Computed values

O diffusing interstitially in germanium (Ge) (net charge 0) was studied in HSE (remark: At the highest saddle the closed shell isn't the lowest electronic state), where its migration energy (Em) for three-dimensional transport equals 2.25 eV.